DFT results

Within DFT-PBE, TiBN (Cmcm) is found to have a total magnetic moment per atom of 0.00 μ_B/atom.

ZnTaO₃F (#4) was studied in r2SCAN+rVV10, where its total magnetic moment per atom equals 0.00 μ_B/atom.